Relaxed structures from a DFT study of Mn on Ge's site at the perfect screw dislocation in Ge (Fd-3m)

They can include metastable forms and reference structures, such as a clean host or a free molecule. Learned potentials proposed many of the starting structures, and made any amorphous part.

The defect in the dipole's cell (Ge575Mn, charge -1, net moment 4 μB), relaxed in r2SCAN:
576
Lattice="21.2816 -19.7002 2.0054 20.7081 19.7002 -2.014 0 0 16.0607" pbc="T T T"
Ge 30.174 10.254 -1.015
Ge 27.839 9.484 -0.79
Ge 13.867 6.904 -0.655
Ge 13.87 9.363 -0.719
Ge 25.516 6.221 -0.59
Ge 16.188 10.208 -0.582
Ge 23.175 10.286 -0.576
Ge 25.487 13.59 -0.615
Ge 18.555 6.139 -0.488
Ge 20.869 6.984 -0.482
Ge 20.857 9.444 -0.527
Ge 16.183 12.669 -0.548
Ge 23.166 12.748 -0.521
Ge 18.499 13.51 -0.475
Ge 18.589 3.681 -0.339
Ge 18.473 15.969 -0.34
Ge 20.78 16.823 -0.318
Ge 20.714 19.279 -0.061
Ge 16.45 0.38 -0.026
Ge 23.322 0.441 -0.035
Ge 40.807 0.405 -0.002
Ge 14.192 -0.475 0.054
Ge 5.836 0.472 0.084
Ge 30.106 0.584 0.158
Ge 25.769 -3.637 0.444
Ge 14.118 -2.938 0.378
Ge 5.713 2.921 0.374
Ge 36.067 3.625 0.384
Ge 33.752 2.758 0.498
Ge 28.077 -2.76 0.619
Ge 8.046 3.671 0.632
Ge 11.828 -6.295 0.744
Ge 11.839 -3.875 0.667
Ge 8.045 6.15 0.739
Ge 30.45 -6.951 0.904
Ge 31.358 6.979 0.861
Ge 31.364 9.437 0.94
Ge 30.459 -9.424 0.969
Ge 10.358 9.421 1.021
Ge 9.474 -6.986 1.076
Ge 10.36 6.953 1.098
Ge 32.77 -6.157 1.236
Ge 29.008 6.287 1.188
Ge 12.694 10.197 1.241
Ge 32.759 -3.677 1.341
Ge 28.999 3.874 1.253
Ge 26.677 10.287 1.273
Ge 26.674 12.756 1.339
Ge 7.064 -2.775 1.436
Ge 12.754 2.798 1.409
Ge 15.051 6.106 1.402
Ge 24.359 7.01 1.447
Ge 17.361 9.403 1.442
Ge 24.349 9.47 1.414
Ge 15.008 13.486 1.447
Ge 26.697 2.996 1.524
Ge 22.042 6.169 1.533
Ge 17.371 6.943 1.493
Ge 19.678 10.245 1.481
Ge 19.666 12.703 1.526
Ge 21.981 13.547 1.512
Ge 4.749 -3.642 1.557
Ge 35.096 -2.935 1.587
Ge 15.072 3.644 1.554
Ge 10.755 -0.568 1.675
Ge 19.765 2.858 1.704
Ge 22.071 3.709 1.677
Ge 21.948 16.004 1.658
Ge 34.97 -0.485 1.866
Ge 17.545 -0.452 2.042
Ge 24.49 -0.348 2.03
Ge 2.288 0.439 1.984
Ge 12.972 0.369 1.968
Ge 19.846 0.404 1.991
Ge 37.291 0.375 1.976
Ge 26.753 0.603 1.984
Ge 6.974 -0.341 2.114
Ge 20.037 -16.839 2.268
Ge 22.342 -15.983 2.294
Ge 22.282 -3.671 2.333
Ge 17.601 -2.908 2.286
Ge 37.248 2.825 2.343
Ge 22.32 -13.524 2.434
Ge 19.969 -6.988 2.448
Ge 15.293 -3.753 2.387
Ge 24.6 -2.808 2.403
Ge 4.542 3.741 2.388
Ge 17.656 -12.762 2.472
Ge 24.634 -12.681 2.515
Ge 17.652 -10.298 2.527
Ge 19.971 -9.452 2.488
Ge 15.305 -6.21 2.525
Ge 22.286 -6.137 2.466
Ge 15.335 -13.606 2.558
Ge 24.635 -10.22 2.553
Ge 26.956 -6.913 2.644
Ge 10.627 -2.894 2.614
Ge 32.533 3.629 2.63
Ge 12.989 -9.492 2.729
Ge 26.951 -9.373 2.699
Ge 12.992 -7.043 2.738
Ge 30.052 0.53 2.709
Ge 29.281 -6.085 2.846
Ge 29.263 -3.59 2.81
Ge 9.2 3.006 2.766
Ge 32.542 6.099 2.786
Ge 9.103 0.596 3.048
Ge 30.175 10.262 3.007
Ge 30.193 2.927 3.142
Ge 33.974 -7.048 3.241
Ge 8.299 -6.132 3.156
Ge 11.549 6.113 3.176
Ge 8.316 -3.657 3.279
Ge 11.553 3.642 3.319
Ge 27.846 7.011 3.264
Ge 13.862 9.399 3.302
Ge 27.845 9.472 3.259
Ge 31.61 -2.878 3.371
Ge 13.872 6.932 3.367
Ge 16.188 10.216 3.433
Ge 23.172 10.276 3.438
Ge 25.483 13.576 3.388
Ge 18.547 6.13 3.525
Ge 25.523 6.196 3.455
Ge 20.863 6.976 3.53
Ge 20.853 9.435 3.485
Ge 16.177 12.675 3.466
Ge 23.163 12.737 3.49
Ge 18.493 13.517 3.541
Ge 36.276 -3.755 3.588
Ge 3.544 -2.838 3.626
Ge 16.265 2.817 3.621
Ge 25.549 3.738 3.575
Ge 38.584 -2.91 3.69
Ge 23.241 2.891 3.705
Ge 18.578 3.67 3.671
Ge 18.467 15.978 3.679
Ge 20.773 16.827 3.702
Ge 38.526 -0.452 3.928
Mn 28.048 -0.421 3.857
Ge 3.378 -0.393 3.981
Ge 21.016 -0.418 4.025
Ge 16.311 0.371 3.994
Ge 23.301 0.433 3.998
Ge 33.944 0.363 4.002
Ge 40.829 0.401 3.984
Ge 20.692 19.281 3.981
Ge 13.992 -0.49 4.103
Ge 5.636 0.458 4.065
Ge 31.698 -0.532 4.245
Ge 23.519 -16.807 4.274
Ge 18.855 -16.028 4.311
Ge 18.771 -3.729 4.311
Ge 21.077 -2.874 4.295
Ge 18.793 -6.188 4.447
Ge 14.115 -2.939 4.391
Ge 5.711 2.922 4.391
Ge 36.055 3.642 4.414
Ge 18.83 -13.567 4.458
Ge 25.806 -13.502 4.524
Ge 21.147 -12.72 4.452
Ge 21.142 -10.259 4.498
Ge 23.461 -9.415 4.545
Ge 16.478 -7.029 4.519
Ge 23.46 -6.952 4.5
Ge 25.818 -3.633 4.481
Ge 33.737 2.795 4.547
Ge 14.161 -12.791 4.615
Ge 16.479 -9.489 4.551
Ge 25.777 -6.103 4.608
Ge 11.781 -3.689 4.644
Ge 28.128 -12.686 4.702
Ge 14.164 -10.334 4.685
Ge 28.129 -10.228 4.721
Ge 11.782 -6.169 4.746
Ge 7.991 3.858 4.688
Ge 28.131 -2.746 4.789
Ge 8.001 6.278 4.77
Ge 30.461 -6.981 4.911
Ge 31.347 6.931 4.862
Ge 31.351 9.402 4.948
Ge 30.458 -9.443 4.975
Ge 10.363 9.428 5.038
Ge 9.467 -6.971 5.104
Ge 10.356 6.967 5.106
Ge 32.817 -6.292 5.237
Ge 29.035 6.102 5.208
Ge 32.828 -3.871 5.303
Ge 29.027 3.607 5.28
Ge 12.693 10.209 5.287
Ge 26.659 10.31 5.286
Ge 7.074 -2.818 5.417
Ge 15.049 6.09 5.414
Ge 24.342 9.47 5.432
Ge 26.657 12.766 5.358
Ge 12.764 2.759 5.456
Ge 22.034 6.169 5.548
Ge 17.369 6.936 5.509
Ge 24.348 7.01 5.463
Ge 17.361 9.399 5.455
Ge 19.68 10.243 5.494
Ge 19.67 12.704 5.536
Ge 15.013 13.485 5.471
Ge 21.988 13.55 5.524
Ge 4.755 -3.663 5.558
Ge 35.105 -2.94 5.599
Ge 26.708 2.8 5.557
Ge 15.081 3.622 5.573
Ge 9.072 0.548 5.69
Ge 19.754 2.858 5.715
Ge 22.061 3.71 5.685
Ge 21.959 16.01 5.668
Ge 26.771 0.3 5.842
Ge 35.172 -0.477 5.913
Ge 17.539 -0.457 6.006
Ge 6.855 -0.39 5.978
Ge 19.823 0.402 5.975
Ge 37.432 0.374 6
Ge 24.45 -0.406 6.055
Ge 12.854 0.324 6.131
Ge 2.285 0.436 6.051
Ge 20.04 -16.845 6.277
Ge 22.347 -15.996 6.304
Ge 22.242 -3.701 6.341
Ge 17.59 -2.912 6.291
Ge 37.269 2.819 6.347
Ge 22.323 -13.536 6.447
Ge 15.284 -3.763 6.405
Ge 24.548 -2.855 6.394
Ge 4.538 3.738 6.401
Ge 17.653 -12.758 6.491
Ge 24.638 -12.695 6.53
Ge 17.648 -10.299 6.544
Ge 19.965 -9.457 6.506
Ge 19.957 -7 6.466
Ge 15.3 -6.221 6.531
Ge 22.27 -6.157 6.48
Ge 15.335 -13.598 6.587
Ge 24.63 -10.237 6.568
Ge 9.201 2.872 6.633
Ge 12.974 -9.505 6.712
Ge 26.955 -9.426 6.709
Ge 12.977 -7.043 6.702
Ge 26.95 -6.964 6.653
Ge 32.493 3.626 6.684
Ge 29.294 -3.758 6.775
Ge 10.628 -3.023 6.777
Ge 32.517 6.101 6.812
Ge 29.287 -6.199 6.883
Ge 31.687 -0.619 6.912
Ge 30.17 10.242 7.013
Ge 10.726 -0.614 7.064
Ge 8.278 -6.129 7.182
Ge 31.627 -3.033 7.234
Ge 11.528 6.107 7.186
Ge 27.836 7.003 7.218
Ge 27.837 9.46 7.237
Ge 33.975 -7.035 7.304
Ge 8.276 -3.66 7.328
Ge 30.177 2.853 7.331
Ge 11.512 3.633 7.303
Ge 13.87 9.36 7.311
Ge 25.526 6.16 7.443
Ge 13.867 6.902 7.376
Ge 16.187 10.206 7.448
Ge 25.486 13.59 7.414
Ge 18.553 6.138 7.543
Ge 20.867 6.983 7.547
Ge 20.855 9.443 7.503
Ge 23.173 10.286 7.454
Ge 16.185 12.667 7.481
Ge 23.164 12.748 7.51
Ge 36.277 -3.757 7.601
Ge 3.565 -2.841 7.631
Ge 16.281 2.825 7.649
Ge 25.548 3.691 7.56
Ge 18.499 13.509 7.555
Ge 38.581 -2.91 7.716
Ge 23.227 2.883 7.711
Ge 18.586 3.68 7.69
Ge 18.475 15.968 7.69
Ge 20.781 16.824 7.712
Ge 33.825 0.313 7.859
Ge 38.531 -0.456 7.992
Ge 3.518 -0.392 8.003
Ge 20.956 -0.427 8.032
Ge 27.805 -0.415 8.019
Ge 16.449 0.378 8.003
Ge 23.245 0.428 7.993
Ge 40.811 0.406 8.026
Ge 20.717 19.28 7.967
Ge 14.191 -0.476 8.083
Ge 5.837 0.47 8.114
Ge 23.512 -16.806 8.3
Ge 18.865 -16.023 8.321
Ge 18.754 -3.73 8.325
Ge 21.058 -2.881 8.306
Ge 30.027 0.533 8.287
Ge 14.116 -2.94 8.407
Ge 5.713 2.919 8.405
Ge 36.063 3.619 8.416
Ge 18.836 -13.566 8.469
Ge 25.808 -13.504 8.55
Ge 21.15 -12.722 8.463
Ge 21.141 -10.264 8.511
Ge 16.463 -7.034 8.537
Ge 23.451 -6.964 8.512
Ge 18.778 -6.19 8.461
Ge 25.751 -3.669 8.464
Ge 33.747 2.751 8.53
Ge 14.141 -12.781 8.634
Ge 16.469 -9.493 8.567
Ge 23.458 -9.422 8.559
Ge 25.771 -6.129 8.615
Ge 28.075 -2.83 8.634
Ge 14.142 -10.313 8.7
Ge 11.837 -3.88 8.697
Ge 8.046 3.667 8.663
Ge 28.121 -12.671 8.771
Ge 28.126 -10.219 8.771
Ge 11.825 -6.3 8.774
Ge 8.046 6.146 8.772
Ge 30.472 -7.007 8.946
Ge 31.345 6.963 8.89
Ge 30.469 -9.464 9.01
Ge 31.355 9.425 8.97
Ge 9.471 -6.995 9.106
Ge 10.362 6.943 9.136
Ge 10.362 9.407 9.065
Ge 28.992 6.264 9.22
Ge 32.781 -6.178 9.266
Ge 28.98 3.842 9.285
Ge 12.697 10.189 9.275
Ge 26.676 10.283 9.295
Ge 32.782 -3.697 9.357
Ge 12.753 2.797 9.441
Ge 15.05 6.106 9.433
Ge 24.351 9.461 9.437
Ge 26.674 12.753 9.365
Ge 7.064 -2.776 9.466
Ge 17.37 6.943 9.524
Ge 24.361 6.997 9.462
Ge 17.36 9.403 9.473
Ge 19.677 10.245 9.511
Ge 15.012 13.483 9.478
Ge 21.979 13.55 9.541
Ge 4.749 -3.642 9.587
Ge 35.109 -2.939 9.616
Ge 26.701 2.901 9.593
Ge 15.071 3.644 9.586
Ge 22.04 6.166 9.562
Ge 19.666 12.704 9.557
Ge 10.756 -0.569 9.706
Ge 19.76 2.855 9.734
Ge 22.067 3.707 9.703
Ge 21.947 16.007 9.689
Ge 34.985 -0.487 9.885
Ge 24.368 -0.402 10.047
Ge 2.291 0.44 10.014
Ge 12.973 0.369 9.999
Ge 19.826 0.401 10.031
Ge 26.63 0.437 9.952
Ge 37.303 0.373 10.001
Ge 17.531 -0.455 10.079
Ge 6.973 -0.342 10.145
Ge 20.037 -16.839 10.297
Ge 22.343 -15.984 10.324
Ge 17.593 -2.913 10.319
Ge 15.287 -3.758 10.419
Ge 22.236 -3.7 10.351
Ge 24.543 -2.848 10.401
Ge 37.253 2.823 10.371
Ge 4.543 3.741 10.419
Ge 22.319 -13.526 10.464
Ge 17.651 -12.768 10.502
Ge 24.634 -12.685 10.545
Ge 19.963 -9.462 10.518
Ge 19.954 -7.002 10.477
Ge 22.268 -6.158 10.492
Ge 15.33 -13.612 10.589
Ge 17.645 -10.306 10.557
Ge 24.633 -10.225 10.583
Ge 15.299 -6.215 10.556
Ge 10.627 -2.896 10.644
Ge 26.951 -9.382 10.73
Ge 26.956 -6.924 10.671
Ge 32.542 3.637 10.666
Ge 12.982 -9.501 10.759
Ge 12.986 -7.05 10.769
Ge 29.307 -3.659 10.763
Ge 9.2 3.004 10.798
Ge 32.541 6.106 10.817
Ge 29.295 -6.132 10.872
Ge 30.091 0.583 10.934
Ge 30.174 10.264 11.035
Ge 9.104 0.594 11.08
Ge 8.299 -6.134 11.184
Ge 30.191 2.996 11.207
Ge 11.55 6.11 11.214
Ge 33.982 -7.057 11.272
Ge 8.316 -3.659 11.308
Ge 27.84 7.022 11.288
Ge 13.863 9.398 11.337
Ge 27.841 9.48 11.284
Ge 31.628 -2.907 11.383
Ge 11.553 3.639 11.354
Ge 13.873 6.931 11.4
Ge 25.483 13.576 11.414
Ge 25.52 6.198 11.473
Ge 20.853 9.436 11.514
Ge 16.188 10.215 11.466
Ge 23.171 10.279 11.459
Ge 16.178 12.675 11.499
Ge 23.163 12.739 11.516
Ge 36.28 -3.758 11.62
Ge 25.539 3.739 11.594
Ge 18.546 6.131 11.555
Ge 20.863 6.977 11.558
Ge 18.493 13.518 11.573
Ge 38.587 -2.912 11.721
Ge 3.543 -2.837 11.657
Ge 16.264 2.817 11.653
Ge 23.234 2.892 11.735
Ge 18.576 3.67 11.702
Ge 18.467 15.978 11.712
Ge 20.773 16.828 11.734
Ge 27.97 -0.342 11.905
Ge 38.535 -0.453 11.955
Ge 3.378 -0.392 12.012
Ge 16.308 0.371 12.033
Ge 23.284 0.439 12.039
Ge 33.975 0.372 12.017
Ge 40.836 0.403 12.012
Ge 20.691 19.282 12.014
Ge 13.99 -0.491 12.137
Ge 21.003 -0.42 12.065
Ge 5.636 0.459 12.096
Ge 23.52 -16.807 12.304
Ge 18.859 -16.027 12.34
Ge 18.767 -3.73 12.344
Ge 21.073 -2.875 12.326
Ge 31.764 -0.579 12.286
Ge 14.115 -2.939 12.425
Ge 5.711 2.923 12.422
Ge 36.067 3.645 12.444
Ge 18.832 -13.567 12.487
Ge 21.148 -12.719 12.482
Ge 21.142 -10.258 12.528
Ge 23.456 -6.951 12.527
Ge 18.791 -6.189 12.478
Ge 25.747 -3.635 12.478
Ge 25.807 -13.501 12.556
Ge 14.162 -12.789 12.645
Ge 16.478 -9.489 12.581
Ge 23.461 -9.414 12.575
Ge 16.476 -7.03 12.551
Ge 25.776 -6.104 12.631
Ge 28.065 -2.772 12.61
Ge 33.75 2.802 12.577
Ge 28.128 -12.686 12.734
Ge 14.163 -10.333 12.717
Ge 11.781 -3.689 12.675
Ge 7.991 3.859 12.719
Ge 28.129 -10.228 12.754
Ge 11.781 -6.168 12.776
Ge 8.001 6.28 12.801
Ge 31.357 6.954 12.895
Ge 30.457 -9.443 13.013
Ge 30.462 -6.98 12.951
Ge 31.357 9.419 12.979
Ge 9.466 -6.97 13.133
Ge 10.355 6.971 13.14
Ge 10.36 9.435 13.075
Ge 29.037 6.162 13.243
Ge 32.821 -6.298 13.265
Ge 32.827 -3.879 13.34
Ge 29.038 3.689 13.328
Ge 12.691 10.214 13.32
Ge 26.658 10.317 13.314
Ge 7.075 -2.818 13.446
Ge 15.05 6.09 13.446
Ge 26.657 12.771 13.387
Ge 12.765 2.757 13.488
Ge 17.371 6.937 13.54
Ge 24.344 7.027 13.48
Ge 17.362 9.4 13.487
Ge 24.34 9.481 13.453
Ge 19.682 10.243 13.524
Ge 15.01 13.488 13.503
Ge 4.756 -3.663 13.587
Ge 35.107 -2.939 13.627
Ge 26.709 2.926 13.605
Ge 15.081 3.623 13.605
Ge 22.034 6.173 13.576
Ge 19.671 12.705 13.567
Ge 21.989 13.549 13.553
Ge 9.071 0.549 13.722
Ge 19.755 2.859 13.746
Ge 22.06 3.714 13.718
Ge 21.96 16.01 13.698
Ge 35.188 -0.474 13.937
Ge 26.837 0.481 13.928
Ge 17.546 -0.455 14.044
Ge 6.855 -0.389 14.009
Ge 19.831 0.405 14.02
Ge 37.445 0.377 14.025
Ge 24.519 -0.377 14.05
Ge 2.285 0.437 14.083
Ge 12.853 0.324 14.165
Ge 20.044 -16.843 14.308
Ge 22.35 -15.992 14.335
Ge 17.597 -2.909 14.328
Ge 15.29 -3.759 14.438
Ge 22.258 -3.68 14.371
Ge 24.57 -2.825 14.432
Ge 37.276 2.821 14.378
Ge 4.539 3.742 14.432
Ge 22.327 -13.531 14.478
Ge 17.658 -12.753 14.52
Ge 19.971 -9.449 14.536
Ge 19.966 -6.989 14.497
Ge 22.282 -6.141 14.511
Ge 15.34 -13.593 14.616
Ge 24.641 -12.687 14.56
Ge 17.653 -10.292 14.575
Ge 24.634 -10.227 14.599
Ge 15.304 -6.216 14.563
Ge 12.98 -9.494 14.743
Ge 26.959 -9.41 14.738
Ge 12.981 -7.035 14.732
Ge 26.952 -6.942 14.681
Ge 9.201 2.873 14.664
Ge 32.515 3.651 14.708
Ge 29.259 -3.638 14.764
Ge 10.628 -3.021 14.808
Ge 32.531 6.122 14.841
Ge 29.272 -6.115 14.882
Ge 31.736 -0.615 14.896
Ge 10.725 -0.613 15.096
Ge 8.278 -6.126 15.211
Ge 11.528 6.108 15.215
Ge 33.97 -7.029 15.341
Ge 31.621 -3.015 15.258
Ge 30.2 2.912 15.343
Ge 11.512 3.634 15.333
Ge 27.837 7.036 15.258
Ge 8.276 -3.657 15.358
Ge 36.271 -3.755 15.635
Ge 25.525 3.777 15.59
Ge 38.576 -2.909 15.748
Ge 3.566 -2.841 15.661
Ge 16.283 2.826 15.679
Ge 23.234 2.896 15.741
Ge 33.846 0.322 15.883
Ge 38.525 -0.455 16.027
Ge 3.518 -0.392 16.034
Ge 21.01 -0.412 16.061
Ge 27.854 -0.322 16.081
Ge 23.513 -16.805 16.331
Ge 21.087 -2.866 16.346
Ge 18.871 -16.019 16.352
Ge 18.775 -3.718 16.359
Ge 18.841 -13.561 16.5
Ge 21.154 -12.715 16.493
Ge 21.147 -10.255 16.542
Ge 23.461 -6.947 16.544
Ge 18.79 -6.179 16.493
Ge 25.809 -13.499 16.58
Ge 16.478 -9.483 16.598
Ge 23.464 -9.409 16.59
Ge 16.474 -7.024 16.568
Ge 25.78 -6.105 16.646
Ge 14.152 -12.767 16.664
Ge 14.151 -10.3 16.73
Ge 28.122 -12.662 16.8
Ge 28.126 -10.207 16.799
